Compound  Case  Method  Remark  Result
bare β-Si3N4(0001)  reaction Hf(NMe2)3* → Hf(NMe2)2* + NMe2* (further dissociation; following Hf(NMe2)4 → Hf(NMe2)3* + NMe2*; the grafted Hf is bonded to one N of the surface), 1.50 nm² cell  r2SCAN+rVV10  not checked against measurements; other bonds change too; the initial surface has a lower form  energy change of the reaction 0.92 eV
Ru_2 cluster on monolayer WS2  lowest-energy 3D or upright configuration  r2SCAN+rVV10  -  shortest Ru-Ru internuclear distance in the cluster 2.30 Å; shortest bond length to surface S 2.28 Å; net Bader charge of the cluster 0.39 e; cluster net spin magnetic moment from Hirshfeld analysis 5.0 μ_B; cluster–substrate binding energy excluding the relaxation of the detached cluster (positive = bound) 2.12 eV
gas-phase oxidative addition RhCp(CO) + H2O → RhHCp(OH)(CO)  -  CCSD(T)//ωB97X-D3(BJ)  the same calculation in ωB97M-V missed its lab check on transition metals' reaction enthalpies  enthalpy of reaction at 298 K -44.8 kJ mol⁻¹
gas-phase reaction Sc(MeCp)3 → ScH(MeCp)2 + cyclo[C(CH2)CHCHCHCH]  -  PBE0-D3(BJ)  not checked against measurements  reaction enthalpy at 298 K 233.2 kJ mol⁻¹; ΔrS at 298 K, 1 bar 189 J/(mol K)
amorphous TiO2 surface with an OH density of 4.1 nm⁻²  reaction O-H* + TiCl4 → O-TiCl3* + HCl, A = 1.46 nm², P = 10 Pa  transition-state theory on r2SCAN+rVV10  not checked against measurements; one patch of a glass that a learned potential made  kB T² d ln k_des/dT for the gaseous product at 250 °C 0.40 eV; log10 of the pre-exponential factor for product desorption in s⁻¹ at 250 °C 15.2; 250 °C desorption rate constant of the gaseous product, as log10(k/s⁻¹) 11.4
amorphous In-Ga oxide (In:Ga = 3:1)  O atom (bonded to 2 In and 2 Ga; 3.82 Å from the defect) at an O vacancy (charge 0; the missing O was bonded to 3 In; nearest metals In at 1.8 Å, In at 2.2 Å, In at 2.3 Å, In at 2.8 Å and Ga at 3.8 Å)  r2SCAN meta-GGA  such values missed their lab check; a learned potential made the glass  ¹⁷O QCC (C_Q) 1.94 MHz; electric field gradient asymmetry parameter 0.74
clean Co(0001)  surface Co atom (bonded to 9 Co, and to Si of the adsorbate; level with the adsorbate-free surface's top heavy atom; one of 2 alike) beside the adsorbed product of the step SiMe3* → SiMe2* + Me* (earlier: SiMe3(NMe2) dissociates at its bond to NMe2), adsorbed at a surface density of 1.19 × 10¹⁴ per cm²  PBEsol ΔSCF on r2SCAN+rVV10 geometries  its lab check passed, but had no case like this; its calibration, in a metal, may not carry over; the product may have lower forms; about the mean of a spin-split line  Co 2p3/2 binding energy (referenced to the Fermi level, calibrated to one measured line) 778.25 eV
twin boundary on (11-22) in WC-type TaN  -  r2SCAN meta-GGA  not checked against measurements  interfacial work of separation 3.84 J m⁻²
clean Ru(0001)  tetrakis(dimethylamido)molybdenum adsorbed, A = 1.01 nm² per cell  transition-state theory on optB88-vdW//r2SCAN+rVV10  not checked against measurements; crowded by its periodic images  Arrhenius activation energy Ea,des for desorption of the intact molecule, T = 250 °C 3.62 eV; log10 of the first-order rate constant for molecular desorption in s⁻¹ at 150 °C -20.2; log10 of the first-order rate constant for molecular desorption in s⁻¹ at 250 °C -12.0; log10 of the first-order rate constant for molecular desorption in s⁻¹ at 350 °C -6.4; log10 of the first-order rate constant for molecular desorption in s⁻¹ at 450 °C -2.4
the gas-phase dissociative ionization e⁻ + HNEtMe → C2H5 + NHMe⁺ (rearranged) + 2 e⁻  parent molecule: ethylmethylamine  r2SCAN-D4//ωB97X-D3(BJ)  -  thermochemical threshold at 0 K 9.25 eV
gas-phase ion-pair formation e⁻ + Hmmp → CH3OCH2C(CH3)OH⁺ + CH3⁻ + e⁻  parent molecule: 1-methoxy-2-methyl-2-propanol  ωB97M-V//ωB97X-D3(BJ)  not checked against measurements  thermochemical threshold at 0 K 9.42 eV
gaseous Ta(CF3)Cl4⁻  doublet, anion of: tetrachloro(trifluoromethyl)tantalum  ωB97X-D3(BJ)  -  largest Cl–Ta–Cl bond angle 125 °